Relaxed structures from a DFT study of the reaction Ni(tmeda)Cl2* → Ni(CH3N(CH2)CH2CH2N(CH3)CH3)Cl2* + H* on Ni/Si-terminated NiSi(111) precovered with 5.2 Cl per nm²

They can include metastable forms and reference structures, such as a clean host or a free molecule. Learned potentials proposed many of the starting structures, and made any amorphous part.

A slab (Cl8Ni56Si64), relaxed in rev-vdW-DF2 with the first 68 atoms held:
128
Lattice="12.7812 0 0 -2.3901 12.0786 0 0 0 27.5" pbc="T T F"
Si 12.391 1.375 6
Si 5.402 4.395 6
Si 11.195 7.415 6
Si 4.207 10.434 6
Ni 7.761 0.351 6.214
Ni 0.773 3.371 6.214
Ni 6.566 6.391 6.214
Ni -0.422 9.41 6.214
Si 2.795 2.331 6.349
Si 8.588 5.351 6.349
Si 1.6 8.37 6.349
Si 7.393 11.39 6.349
Si 8.068 2.721 6.425
Si 1.08 5.741 6.425
Si 6.873 8.76 6.425
Si -0.115 11.78 6.425
Ni 10.09 1.681 6.56
Ni 3.102 4.701 6.56
Ni 8.895 7.721 6.56
Ni 1.907 10.74 6.56
Si 5.46 0.657 6.774
Si 11.253 3.677 6.774
Si 4.265 6.697 6.774
Si 10.058 9.716 6.774
Ni 4.741 2.824 7.511
Ni 10.534 5.844 7.511
Ni 3.546 8.863 7.511
Ni 9.339 11.883 7.511
Ni 1.213 1.257 7.78
Ni 7.007 4.277 7.78
Ni 0.018 7.296 7.78
Ni 5.811 10.316 7.78
Si 7.483 0.404 8.517
Si 0.494 3.424 8.517
Si 6.288 6.443 8.517
Si -0.701 9.463 8.517
Ni 8.646 2.4 8.731
Ni 1.658 5.42 8.731
Ni 7.451 8.439 8.731
Ni 0.463 11.459 8.731
Si 10.668 1.36 8.866
Si 3.16 1.75 8.942
Si 3.68 4.379 8.866
Si 8.953 4.77 8.942
Si 9.473 7.399 8.866
Si 1.965 7.789 8.942
Si 2.485 10.419 8.866
Si 7.758 10.809 8.942
Ni 5.182 0.71 9.077
Ni 10.975 3.73 9.077
Ni 3.987 6.749 9.077
Ni 9.78 9.769 9.077
Si 6.345 2.706 9.291
Si -0.643 5.725 9.291
Si 5.15 8.745 9.291
Si -1.838 11.765 9.291
Ni -0.167 1.853 10.028
Ni 5.627 4.873 10.028
Ni -1.362 7.892 10.028
Ni 4.432 10.912 10.028
Ni 9.087 0.286 10.296
Ni 2.099 3.305 10.296
Ni 7.892 6.325 10.296
Ni 0.903 9.345 10.296
Si 8.368 2.453 11.033
Si 1.38 5.472 11.033
Si 7.173 8.492 11.033
Si 0.185 11.512 11.033
Ni 9.53 4.461 11.205
Ni 8.344 10.497 11.188
Ni 3.739 1.443 11.266
Ni 2.552 7.502 11.268
Si 5.77 0.395 11.418
Si 11.536 3.384 11.41
Si 4.043 3.814 11.403
Si 4.58 6.443 11.407
Si 9.823 6.839 11.441
Si 10.349 9.435 11.427
Si 2.852 9.866 11.397
Si 11.03 0.778 11.475
Ni -2.129 11.785 11.54
Ni 6.091 2.75 11.578
Ni -0.935 5.759 11.56
Ni 4.899 8.801 11.585
Si 1.428 1.725 11.8
Si 7.234 4.758 11.768
Si 0.251 7.753 11.757
Si 6.061 10.795 11.768
Ni 0.695 3.919 12.538
Ni -0.562 9.948 12.726
Ni 7.618 0.922 12.781
Ni 9.933 2.343 12.843
Ni 2.975 5.348 12.829
Ni 6.415 6.965 12.776
Ni 1.77 11.379 12.842
Ni 8.748 8.392 12.852
Si 8.108 10.504 13.539
Si 3.409 1.331 13.646
Ni 4.497 3.418 13.577
Si 9.247 4.428 13.557
Ni 10.323 6.485 13.629
Si 2.208 7.369 13.64
Ni 3.287 9.456 13.568
Ni 11.591 0.504 13.683
Ni 6.852 4.642 13.918
Si -0.563 5.347 13.949
Ni -0.134 7.6 13.924
Ni 5.684 10.679 13.916
Si -1.522 11.647 13.851
Ni 1.081 1.762 14.02
Si 6.377 2.346 14.013
Si 11.87 2.872 14.021
Si 5.154 8.376 14.011
Si 10.641 8.749 14.116
Si 2.343 3.6 14.209
Si 4.808 5.722 14.164
Si 3.631 11.747 14.156
Si 9.364 0.564 14.279
Si 8.142 6.612 14.281
Si 1.131 9.592 14.256
Cl 7.051 3.275 15.889
Cl 5.87 9.321 15.867
Cl 10.315 9.409 16.095
Cl 5.803 0.001 16.229
Cl 4.451 5.939 16.241
Cl 9.397 0.814 16.345
Cl 8.062 6.768 16.349
Cl 0.912 9.787 16.309
